crystal & space group & case & method & remark & result & measured \\
\hline
AsSCl & P3m1 & - & HSE06+D3(BJ) & - & calculated direct gap E$_{g}$,dir 2.119 eV; harmonic average of the effective mass of holes over crystal directions 0.909 mₑ; VRH shear modulus G 18.30 GPa; polycrystalline Young's modulus (Hill) 46.55 GPa; C$_{11}$ 97.63 GPa; C$_{12}$ 38.10 GPa & - \\
Ag2CoBr4 & I-42m & - & HSE06 & - & E$_{form}$ -0.8 eV atom⁻¹ & - \\
alpha-nitrogen (N) & - & - & rVV10 & doubtful: the result may have an error that comes from the set-up or the analysis & lowest zone-centre optic mode frequency (negative when imaginary) -34.13 cm⁻¹ & - \\
Al$_{2}$Ni & Immm & - & LDA & - & electronic density of states near the Fermi level (within about 0.2 eV) 0.264 states/eV per atom; average Fermi velocity 7.778 10⁵ m/s & - \\
Pb$_{5}$S$_{3}$Se$_{2}$ & R-3m & uniaxial strain ε = -1.5% along [0001] & r2SCAN+rVV10 & - & strain energy 0.980 meV/atom; uniaxial stress σ (positive in tension) -0.751 GPa & - \\
Cu$_{2}$Mo & Fd-3m & at the lattice parameters of MoNi$_{2}$ & r²SCAN & - & resistivity ρ at 300 K 20 μΩ·cm & - \\
ZnSnSb2 & I-42d & - & GAM & - & calculated E$_{g}$ 0.0 eV & band gap = 0.4 eV (chalcopyrite, 298 K) \\
NbLu$_{2}$KO$_{6}$ & C2/m & - & rev-vdW-DF2 & doubtful: it includes the strain energy of another functional's geometry & E$_{form}$ -3.1 eV atom⁻¹ & - \\